| Compound | Space group | Method | DOS within ~0.2 eV of EF [states/eV per atom] | Mean carrier speed at the Fermi energy [10⁵ m/s] |
|---|---|---|---|---|
| Ni2Al | I4/mmm | HSE06 | 0.360 | 6.223 |
| CdZr | P4/nmm | SCAN+rVV10 | 0.689 | 4.077 |